Computed values

According to DFT (r2SCAN), Hf4Zr3N7 in R-3m (+1.5% shear strain between [0001] and [1-100]) has a theoretical E_gap of 0.00 eV.